1. In4Te2SeS, sheet, -0.75% uniaxial strain along a shortest lattice vector: LDA (remark: doubtful) conduction band minimum below the vacuum level 4.6 eV
2. bismuth telluride, two-dimensional crystal: WC conduction band minimum below the vacuum level 4.3 eV
3. ordered Hg0.5Zn0.5Br2, two-dimensional crystal, using the CdZnBr4 cell parameters: HSEsol conduction band minimum below the vacuum level 4.4 eV
4. platinum disulfide, two-dimensional crystal: PBE conduction band minimum below the vacuum level 4.6 eV
5. ordered In0.5Ga0.5Se, two-dimensional crystal: HSE03 (remark: doubtful) conduction band minimum below the vacuum level 4.2 eV
6. Sb2Se2Te, two-dimensional crystal: r2SCAN+D4 conduction band minimum below the vacuum level 4.7 eV
7. PtPdSe2S2, two-dimensional crystal, ε_biax = +0.8% in plane: AM05 conduction band minimum below the vacuum level 4.4 eV
8. HfS2, sheet, -1% uniaxial strain along a shortest lattice vector: HSEsol conduction band minimum below the vacuum level 5.0 eV
9. HfTe2, sheet, +3% biaxial strain in its plane: SCAN conduction band minimum below the vacuum level 4.7 eV
10. phosphorus, two-dimensional crystal, uniaxially strained by +1.6% along a shortest lattice vector: PBEsol conduction band minimum below the vacuum level 4.2 eV
11. GeSb2Se2Te2, sheet: LDA (remark: doubtful) conduction band minimum below the vacuum level 4.1 eV
12. Ga2SeS, sheet: PBE (remark: doubtful) conduction band minimum below the vacuum level 3.9 eV
13. InTe, sheet: LDA conduction band minimum below the vacuum level 3.8 eV
14. CaPb3I8, sheet, +3% biaxial strain in its plane: r2SCAN+rVV10 conduction band minimum below the vacuum level 3.7 eV
15. GeS, sheet: PW91 conduction band minimum below the vacuum level 3.4 eV
16. gold(I) chloride, two-dimensional crystal, using the AuBr cell parameters: HSE06 conduction band minimum below the vacuum level 3.1 eV
17. As2S3, sheet, +2% uniaxial strain in its plane, at right angles to a shortest lattice vector: PBE+D3(BJ) conduction band minimum below the vacuum level 3.4 eV
18. PbMnCl2I2, two-dimensional crystal: revPBE conduction band minimum below the vacuum level 3.7 eV
19. MnTiCl6, two-dimensional crystal, ε_biax = -1.2% in plane: PBE+D2 conduction band minimum below the vacuum level 5.5 eV
20. GeSb2S4, sheet: LDA (remark: doubtful) conduction band minimum below the vacuum level 4.9 eV
21. HfSSe, sheet: PBE conduction band minimum below the vacuum level 5.0 eV
22. Pd2TeSeS2, sheet, +1% biaxial strain in its plane: PBEsol (remark: doubtful) conduction band minimum below the vacuum level 4.3 eV
23. BiSbSeTe2, two-dimensional crystal, ε_biax = +3% in plane: PBE (remark: doubtful) conduction band minimum below the vacuum level 5.0 eV
24. germanium selenide, two-dimensional crystal, in-plane uniaxial ε = -0.8%, ⊥ shortest lattice translation: HSE06@PBE (remark: doubtful) conduction band minimum below the vacuum level 3.6 eV
25. tungsten disulfide, two-dimensional crystal, ε_biax = -1% in plane: r²SCAN conduction band minimum below the vacuum level 3.8 eV
26. ordered TiSe1.5S0.5, two-dimensional crystal, ε_biax = +1.5% in plane: r²SCAN conduction band minimum below the vacuum level 5.7 eV
27. ScTeI, two-dimensional crystal: PBEsol (remark: doubtful) conduction band minimum below the vacuum level 4.5 eV
28. SnSSe, sheet: PBE (remark: doubtful) conduction band minimum below the vacuum level 5.4 eV
29. gallium(II) sulfide, two-dimensional crystal: PBE0@PBE conduction band minimum below the vacuum level 3.2 eV
30. indium(III) iodide, two-dimensional crystal: PBE0@PBE conduction band minimum below the vacuum level 3.9 eV
31. TiSn2S6, two-dimensional crystal: PBEsol conduction band minimum below the vacuum level 5.8 eV
32. Hf2TeSeS2, two-dimensional crystal, ε_biax = +1% in plane: HSE06@PBE conduction band minimum below the vacuum level 4.5 eV